DFT results

crystal  system  functional  remark  result
CH2OH(a) → CHOH(a) + H(a) on the Ir(100) facet  -  harmonic transition-state theory on rev-vdW-DF2  this method missed its lab check on barriers; the saddle is mainly another motion than the bond's breaking  log10 of the rate constant of the forward reaction in s⁻¹ at 200 °C 10.4; log10 of the rate constant of the forward reaction in s⁻¹ at 300 °C 10.9; log10 of the rate constant of the forward reaction in s⁻¹ at 400 °C 11.3; log10 of the reverse rate constant in s⁻¹ at 300 °C, per site at unit coverages 4.5
the reaction CH2C(O)CHCO* → CHC(O)CHCO* + H* on Rh(100)  -  harmonic transition-state theory on RPBE//rev-vdW-DF2  -  log10 of the rate constant of the forward reaction in s⁻¹ at 200 °C 4.8; log10 of the rate constant of the forward reaction in s⁻¹ at 300 °C 6.3; log10 of the rate constant of the forward reaction in s⁻¹ at 400 °C 7.3; log10 of the reverse rate constant in s⁻¹ at 300 °C, per site at unit coverages 7.7
HCHO* decomposition to HCO* + H* over Mo(110) in the presence of coadsorbed ethylcyclopentadienyl (EtCp) at 2.3 nm⁻²  periodic surface cell of 1.75 square nanometres  harmonic transition-state theory on RPBE//rev-vdW-DF2  -  log10 of the rate constant of the forward reaction in s⁻¹ at 200 °C 8.5; log10 of the rate constant of the forward reaction in s⁻¹ at 300 °C 9.3; log10 of the rate constant of the forward reaction in s⁻¹ at 400 °C 9.9; log10 of the reverse rate constant in s⁻¹ at 300 °C, per site at unit coverages 7.6
the reaction CH3CH2OH* → CH3CH2O* + H* on Ru(0001) precovered with 9.8 CO per nm²  1.02 nm² cell  harmonic transition-state theory on RPBE//rev-vdW-DF2  the barrier may be too high, as the path starts above the reactants' lowest state; the reactant is unbound in this method, so this means little  log10 of the rate constant of the forward reaction in s⁻¹ at 200 °C 2.0; log10 of the rate constant of the forward reaction in s⁻¹ at 300 °C 3.9; log10 of the rate constant of the forward reaction in s⁻¹ at 400 °C 5.3